## the reaction SiCl2N(C(CH3)(NCH3))(CH3)* → Me-amd* + SiCl2* on Sc/Si-terminated ScSi(010) (axes c < a < b), Me-amd: N,N'-dimethylacetamidinate
optB88-vdW//rev-vdW-DF2 results
remark: not checked against measurements; the program warned about an electronic state
reaction energy (each species adsorbed separately): -1.01 eV

## reaction of adsorbed CoCl with adsorbed H to give adsorbed Co and adsorbed HCl on the Co/Si-terminated (100) surface of CoSi
RPBE//rev-vdW-DF2 results
remark: this method puts whole depositions too far uphill
reaction energy (each species adsorbed separately): 1.62 eV

## H-transfer step from adsorbed WO(OH)Cl2 to the W(110) surface, WO(OH)Cl2* → WO2Cl2* + H*
optB88-vdW//rev-vdW-DF2 results
remark: this method puts whole depositions too far uphill; a pose with a barely broken bond is lower
reaction energy (each species adsorbed separately): -0.73 eV

## the reaction Mo(OH)Cl3* + H* → MoCl3* + H2O* on Mo(110)
optB88-vdW//rev-vdW-DF2 results
remark: this method puts whole depositions too far uphill
reaction energy (each species adsorbed separately): 1.87 eV

## dried non-crystalline SiO2 featuring exposed, strained Si sites and free OH groups at an areal density of 1.4 nm⁻², reaction O-H* + Hf(NEtMe)4 → O-Hf(NEtMe)3* + HNEtMe (Hf(NEtMe)4 = tetrakis(ethylmethylamido)hafnium), 1.45 nm² surface unit cell
ωB97M-V//r2SCAN+rVV10 results
remark: not checked against measurements; one patch of a glass that a learned potential made; the path is probably at a poor site; the slab has a lower form
reaction energy (from the separated reactants to the adsorbed products): -2.45 eV
reaction energy (from the separated reactants to the separated products): -1.80 eV
desorption energy of the gaseous product: 0.66 eV

## reaction cyclo[C(CH3)(O)CHCHCHCH]* → (MeCp)* + O* on Ir(211)
optB88-vdW//rev-vdW-DF2 results
remark: not checked against measurements
reaction energy (each species adsorbed separately): -0.88 eV

## the reaction Ru(EtCp)* → Ru(cyclo[C(CH2CH3)CCHCHCH])* + H* on Ru(10-15)
RPBE//rev-vdW-DF2 results
remark: this method puts whole depositions too far uphill
reaction energy (each species adsorbed separately): 0.36 eV

## cleavage of chlorine from surface-bound SiBrCl2, with SiBrCl and Cl both staying adsorbed, on NbSi2(10-12) terminated by silicon
rev-vdW-DF2 results
remark: not checked against measurements
reaction energy (each species adsorbed separately): -0.31 eV

## SiCl(CH3)2(ads) → SiClCH3(ads) + CH3(ads) on Cu(111)
r2SCAN+rVV10//rev-vdW-DF2 results
remark: not checked against measurements
reaction energy (each species adsorbed separately): 0.76 eV

## elementary step *CHNH2 → *CHNH + *H on tetragonal-phase MoSi2(110) with mixed Mo/Si termination
r2SCAN+rVV10//rev-vdW-DF2 results
remark: not checked against measurements
reaction energy (each species adsorbed separately): -0.64 eV

## amorphous Si2N2O substrate exposing 1.7 NH2, 3.4 OH and 3.4 NH sites per square nanometer, reaction BuSH → SBu* + H* (by S-H scission, opening one of the surface's Si-N bonds; BuSH = butanethiol), 1.18 nm² surface unit cell
HSE06-D3(BJ)//r2SCAN+rVV10 results
remark: not checked against measurements; its edge-sharing tetrahedra may be unusually reactive; one patch of a glass that a learned potential made; the slab has a lower form
reaction energy (from the separated reactants to the adsorbed products): -0.95 eV

## the reaction Ti(N(CH3)2)Cp(NH)* → Ti(N(CH3)2)(Cp)* + NH* on N/Ti-terminated TiN(100)
optB88-vdW//rev-vdW-DF2 results
remark: this method puts whole depositions too far uphill
reaction energy (each species adsorbed separately): 1.93 eV

## amorphous Al2O3 surface with an OH density of 7.2 nm⁻², reaction Ru(tmm)(CO)3 → Ru(tmm)(CO)2* + CO (Ru(tmm)(CO)3 = tricarbonyl(trimethylenemethane)ruthenium) at a full inhibitor layer of acetic acid (bound by AcOH + OH* → C2H3O2* + H2O; 5.4 per nm²), 1.11 nm² surface unit cell
HSE06-D3(BJ)//r2SCAN+rVV10 results
remark: not checked against measurements; a surface atom is drawn up, over an unknown barrier; one patch of a glass that a learned potential made; the reference layer relaxed to a lower form; the slab has a lower form
reaction energy (from the separated reactants to the adsorbed products): 1.99 eV
reaction energy (from the separated reactants to the separated products): 2.16 eV

## H-transfer step from adsorbed CH3COH to the Rh(111) surface, CH3COH* → CH3CO* + H*
optB88-vdW//rev-vdW-DF2 results
remark: not checked against measurements
reaction energy (each species adsorbed separately): -0.57 eV

## reaction cyclo[CH(SiCl2)CHCHCHCH]* → cyclo[CH(SiCl)CHCHCHCH]* + Cl* on Ni/Si-terminated NiSi(010) (axes b < a < c)
rev-vdW-DF2 results
remark: not checked against measurements
reaction energy (each species adsorbed separately): -0.19 eV

## H elimination from adsorbed cyclo[CH2CH2CH2CH2CH2CH2] to adsorbed cyclo[CH2CH2CH2CH2CH2CH] plus adsorbed H on the Al-terminated Al3Ti(110) surface
rev-vdW-DF2 results
remark: not checked against measurements
reaction energy (each species adsorbed separately): 0.55 eV